Simulation summary

Compound, Symmetry, Case, Theory, Remark, Result
bare MgO(100), -, "surface Mg atom (bonded to 5 O, and to Cl of the adsorbate; 0.1 Å above the adsorbate-free surface's top heavy atom; one of 4 alike) beside intact adsorbed TaCl5, coverage 0.71 per nm²", HSE06 ΔSCF on r2SCAN+rVV10 geometries, "its lab check passed, but had no case like this; its calibration, in a metal, may not carry over; a bond of the surface opens", "core-level Mg 2p3/2 binding energy (from the vacuum level of the adsorbate-free surface, calibrated to one measured line) 54.03 eV"
clean (110) surface of InP, -, "etch step (*P)2(*PH)InBr → the surface without it + InBr(g) (InBr leaving; once the site has reacted with 1 HBr), periodic surface cell, 1.47 nm² in area", ωB97M-V//r2SCAN+rVV10, not checked against measurements, reaction energy (to the separated products) 3.12 eV
hydrolytic cleavage of the indium–arsenic bond of the InAs model compound In(OH)2(H2O)-AsH2 by H3O⁺ in aqueous acid, -, "4 additional explicit water molecules, 1 M etchant, hydrolysis", PBE0-D3(BJ)/SMD//B3LYP-D4, this method missed its lab check; includes the metal's uptake of water; the metal may hold too few waters, "Gibbs energy of the reactant complex relative to the separated reactants (25 °C) -48.0 kJ/mol; Gibbs energy of the first transition state relative to the separated reactants (3 H transfers, 25 °C) 36.9 kJ/mol; Gibbs energy of the intermediate relative to the separated reactants (with the bond whole and no new group other than water on the metal, 25 °C) 0.6 kJ/mol; Gibbs energy of the second transition state relative to the separated reactants (In-As breaks, 25 °C) 34.2 kJ/mol; Gibbs energy of the product complex relative to the separated reactants (25 °C) 7.2 kJ/mol"
Ta2AlC, P6_3/mmc, "vacancy-mediated Be diffusion, substitutional on the Al site, paired with V_Al", RPBE on r2SCAN geometries, not checked against measurements; activation energies built on it missed their lab check, migration barrier (within the (001) plane) 0.67 eV; top of the highest hop in which the guest moves (above the lowest guest-vacancy pair) 0.58 eV
Si0.5Ge0.5(100)(2×1) surface with one chlorine atom bonded to each end of every dimer, -, "Ga atom (in C4H10Ga; bonded to 2 C, and to 2 Cl of the surface) of reacted GaEt3 (split into C4H10ClGa (with Cl from the slab, on Cl) and C2H5 (on Ge)), surface concentration Γ = 0.82 nm⁻²", r2SCAN ΔSCF on r2SCAN+rVV10 geometries, not checked against measurements; one random arrangement of the alloy; other products may be lower, core-level Ga 2p3/2 binding-energy shift (relative to Ga bonded to 3 C in gaseous GaEt3) 0.05 eV; initial-state part of the Ga 2p3/2 shift (relative to Ga bonded to 3 C in gaseous GaEt3) 1.50 eV; final-state (screening) part of the Ga 2p3/2 shift (relative to Ga bonded to 3 C in gaseous GaEt3) -1.45 eV
wurtzite GaN, P63mc, "Mn on Ga's site next to Si on Ga's site, charge +1, spin 2, about Cs symmetry, nucleus: Ga with 4 N at 1.93 to 2.01 Å, 3.13 Å from the atom with the most spin, mean of 2 alike", DD-PBE0 on HSE06 geometries, -, quadrupole coupling eQVzz/h of ⁶⁹Ga 14.1 MHz; net spin on the atom (in its Voronoi cell) 0.004 electrons
bilayer of H-MoSTe (Te-Mo-S from the bottom) on H-MoSTe (S-Mo-Te from the bottom) sliding from AbA BcB to AbA CaC stacking, -, "stacking order: bottom → top, anions: uppercase", optB86b-vdW, not checked against measurements; sensitive to the choice of valence shells, interlayer binding energy 24.42 meV/Å²; sliding barrier 14.82 meV per unit cell; sliding barrier per area 1.535 meV/Å²; peak interlayer shear stress 402 MPa
gas-phase proton-transfer reaction SiH(CH3)2(OCH3) + CH3OH → SiH(CH3)(OCH3)2 + CH4, -, -, r2SCAN-D4//ωB97X-D3(BJ), -, reaction enthalpy at 298 K -117.6 kJ/mol